DFT results

r²SCAN+rVV10 predicts that TaCl<sub>5</sub> adsorbed on a bare Si<sub>0.5</sub>Ge<sub>0.5</sub>(100) slab, p(2×2), dimers buckled (adsorbed as the whole molecule, 0.82 per square nanometre) (remark: partly dissociated, with a bond stretched by over 18%; one random arrangement of the alloy) has a d<sub>min</sub>(Ta_ads-Ge_surf) of 2.73 Å, a d<sub>min</sub>(Cl_ads-Si_surf) of 2.19 Å and a largest Ta-Cl bond length change, adsorbed minus free molecule of 0.522 Å.